First-principles data

r2SCAN+D3(BJ) run on Bi4SOSe2Cl4 [Cm, No. 8] finished: shortest distance from Bi to its first shell of neighbours = 2.195 Å, longest distance from Bi to its first shell of neighbours = 3.102 Å
r2SCAN meta-GGA run on B5P2AsBi2 [C2, No. 5] finished: shortest distance from Bi to its first shell of neighbours = 2.315 Å, longest distance from Bi to its first shell of neighbours = 2.349 Å